compound  symmetry  case  method  remark  result
In-Ga-Zn oxide (amorphous, 1:4:1 metal atomic ratio)  -  O atom (bonded to 3 Ga; 3.25 Å from the defect) at interstitial H (charge -1; as a hydroxyl; nearest metals Ga at 2.4 Å, Ga at 2.5 Å, Ga at 2.6 Å, Ga at 3.0 Å and In at 3.1 Å)  LAK on r²SCAN geometries  such values missed their lab check; a learned potential made the glass; metals trap two of the electrons, and in HSE06 such forms are almost never as stable as charge +1  ¹⁷O QCC (C_Q) 6.29 MHz
elementary step Rh(acac)3* → Rh(acac)2* + acac* on Rh(111) with 3.2 C$_2$H$_5$ nm⁻² preadsorbed  -  1.57 nm² cell, acac: acetylacetonate  rev-vdW-DF2  this method missed its lab check on clean surfaces' barriers; any barrier to entering the layer is left out; DFT didn't follow the whole path  transition-state energy relative to the gas-phase reactant -0.15 eV
[Ni(NH$_2$OH)(OH)(H$_2$O)$_4$]⁺(aq)  -  octahedral, triplet, ligand bound by 1 amine N, protonated at O on N; ligand, in any protonation state: hydroxylamine  ωB97M-V/SMD//B3LYP-D4 with no outer waters  -  HOMO energy -9.508 eV; E$_{LUMO}$ (possibly a diffuse state) 0.545 eV; implicit-solvent free energy of solvation -347.2 kJ mol⁻¹; dipole moment (origin at the center of mass) 8.05 D
perovskite-type BaTiO$_3$ in which bismuth replaces 4 of the barium atoms and scandium replaces 4 of the titanium atoms in 8 formula units  -  single SQS, fully relaxed, space group Cc, pseudocubic a ≤ b ≤ c  DFT-LDA  not checked against measurements  cell length a 3.958 angstrom; b-axis length 3.958 angstrom; unit-cell dimension c 4.132 angstrom; cell volume divided by the number of formula units 64.72 Å^3; mean octahedron–anion–octahedron bond angle 163.3 deg; largest deviation of α, β or γ from 90° 0.4 deg
a-InGaZnO$_4$  -  reaction Ga-O + NH3 → Ga-NH2 + H-O of one molecule with one Ga-O bond, one bond selected for low product energy, r = 1.85 Å, CN(attacked Ga) = 5 O, CN(leaving O) = 1 Ga + 2 In, angles to the bond at the leaving atom 97° and 150°  r²SCAN+rVV10  barely checked against measurements; a learned potential made the glass; other bonds change too; probably about 0.2 eV too low, to judge by coupled cluster on molecules; the search is unsure in glasses with a metal; the attacked bond doesn't fully break; includes a lasting rearrangement of the glass  barrier height ΔE‡ relative to the infinitely separated molecule and glass 1.22 eV
quartz (SiO$_2$)  P3$_2$21, #154  hafnium-on-silicon substitution next to interstitial fluorine, overall spin moment 1 μB when the defect charge is 0, 0 μB when it is -1, metastable arrangement when it is -1  r²SCAN  such values missed their lab check  effective harmonic phonon energy of the q = 0 potential energy curve in the 0/-1 configuration coordinate diagram 27 meV; ΔE$_{rel}$ at q = -1, initial geometry q = 0 1.80 eV; mean number of phonons emitted (Huang–Rhys factor) on relaxing in charge state -1 from the charge 0 geometry 54; effective harmonic phonon energy of the q = -1 potential energy curve in the 0/-1 configuration coordinate diagram 28 meV; PL FWHM (0 K, electron capture, initial charge 0) 0.72 eV
amorphous In-Ga-Zn oxide (In:Ga:Zn = 5:1:3)  -  14 O atoms (those within 4 Å of the defect) at an O vacancy holding one H (charge +1; as H on metal; the missing O was bonded to 2 In and 2 Zn; nearest metals Zn at 1.9 Å, Zn at 2.0 Å, In at 2.2 Å, In at 2.4 Å and Ga at 3.3 Å)  r²SCAN  not checked against measurements; a learned potential made the glass; without the cell's charged background, about 0.2 eV higher per unit of positive charge  mean initial-state chemical shift in O 1s binding energy with respect to the same sites in the defect-free host -0.02 eV
an O vacancy near the interface of amorphous SiO2 on monolayer MoS2  -  7.3 Å into the amorphous SiO2 from interface 2, at a site bonded to 2 Si  HSE06+D3(BJ)  one site in one model; not converged with the cell's size; this method missed its lab check; includes rebonding  configuration-coordinate difference ΔQ between the +2 and 0 charge states 32.9 amu^½ Å
subsurface interstitial N under the Mo(111) surface  -  the most weakly bound atom of an adsorbed layer of 9.7 N atoms/nm² (5 per cell), with the others left on the surface, most stable site up to 2.15 Å deep  RPBE on rescaled rev-vdW-DF2 geometries  the same calculation in rev-vdW-DF2 missed its lab check on pure metals; the layer reconstructs the surface, and other reconstructions may be lower; metastable, as a structure with one of the layer's atoms under the surface lies lower  relative energy (on-surface nitrogen taken as zero) 1.07 eV
hydroxyl-covered monoclinic HfO$_2$(-111) with OH densities of 2.3 nm⁻² (terminal) and 2.3 nm⁻² (bridging)  -  surface O atom (bonded to Hf, and to Ti of the adsorbate; level with the adsorbate-free surface's top heavy atom) beside the adsorbed product of the step O-H* + O-Ti(OiPr)3* → (O)2Ti(OiPr)2* + iPrOH (earlier: Ti(OiPr)4 binds at O-H and loses OiPr as iPrOH), adsorbed at an areal density of 0.76/nm²  r²SCAN+rVV10  the product may have lower forms  bonded O–Hf distance 2.06 angstrom; surface–adsorbate O–Ti bond length 1.75 angstrom
In-Ga-Zn oxide (amorphous, 3:1:2 metal atomic ratio)  -  O atom (bonded to 1 In, 1 Ga and 1 Zn; 3.14 Å from the defect) at interstitial H (charge -1; as H on metal; nearest metals Zn at 1.6 Å, Zn at 1.8 Å, Zn at 3.0 Å, Zn at 3.6 Å and Ga at 3.7 Å)  r²SCAN  not checked against measurements; a learned potential made the glass; usually not the lowest form at this charge; includes a lasting rearrangement of the glass; without the cell's charged background, about 0.2 eV higher per unit of positive charge; with the core hole its sign may differ  initial-state O 1s core-level binding energy shift relative to the O average in the defect-free film -0.40 eV; defect-induced initial-state shift in the O 1s binding energy of the same atom 0.10 eV
wurtzite ZnO  P6$_3$mc, #186  silver-on-zinc substitution next to a zinc vacancy defect, spin-polarized, total moment 1 μB at charge state 0 and 0 μB at charge state -1  HSE06 + one-dimensional multiphonon theory  a lower electronic state was found; the carrier changes its orbital on the way; from an extrapolated curve; such values missed their lab check badly, and real capture can be far faster  direct nonradiative multiphonon hole capture cross section at room temperature, initial charge state -1 2.2e-14 cm²; direct nonradiative multiphonon hole capture cross section at T = 150 K, initial charge state -1 4.9e-14 cm²; direct nonradiative multiphonon hole capture cross section at T = 450 K, initial charge state -1 1.3e-14 cm²; nonradiative hole capture coefficient at room temperature, direct multiphonon emission, for a centre initially in charge state -1 2e-07 cm³/s; thermal activation energy of σ$_p$ near 300 K, hole capture by the defect in charge state -1 -0.03 eV
reaction AlH(CH3)2* → AlH(CH3)* + CH3* on Al-terminated γ-TiAl(110) precovered with 8.8 Cl per nm²  -  cell cross-section 1.37 nm^2  harmonic transition-state theory on optB88-vdW//rev-vdW-DF2  the same calculation in rev-vdW-DF2 missed its lab check on clean surfaces' barriers; the layer has a lower arrangement that the search missed; the surface itself rearranges; counts from the reactant's rearranged layer; the top may be too high, as its layer is in a higher form than the reactant's; the search may have missed a lower arrangement of the layer; may include a further rebuilding of the surface; the layer is metastable  log10 of the reactive sticking probability at 300 °C, assuming no blocking by the layer -0.5
H$_2$_ad on the IrAl(110) facet terminated by both Al and Ir and already bearing H adatoms at an areal density of 11.7 nm⁻²  -  cell cross-section 1.02 nm^2  optB88-vdW//rev-vdW-DF2  the same calculation in rev-vdW-DF2 missed its lab check on clean surfaces; it may split as it lands  adsorption energy difference from the bare surface (positive if weaker) -0.02 eV
In-Ga-Zn oxide (amorphous, 3:2:1 metal atomic ratio)  -  O atom (bonded to 1 In and 2 Ga; 2.18 Å from the defect) at an O vacancy holding one H (charge +1; as H on metal; the missing O was bonded to 1 In, 1 Ga and 2 Zn; nearest metals Ga at 1.9 Å, Zn at 2.3 Å, In at 2.5 Å, Zn at 2.6 Å and Ga at 3.2 Å)  LAK on r²SCAN geometries  such values missed their lab check; a learned potential made the glass; includes a lasting rearrangement of the glass  ¹⁷O QCC (C_Q) -5.49 MHz
Nb$_2$N  P-31m, #162  In in solid solution, element-rich limits at μ$_i$ = μ$_i$(pure element) or where a vacancy formation energy reaches zero, other compounds neglected  optB86b-vdW on r²SCAN geometries  not checked against measurements; a lower, disordered structure isn't counted; this route is in doubt  Q$_{int}$ (equilibrium, Nb-rich, from the most stable site) 5.98 eV; Q$_{int}$ (equilibrium, N-rich, from the most stable site) 7.56 eV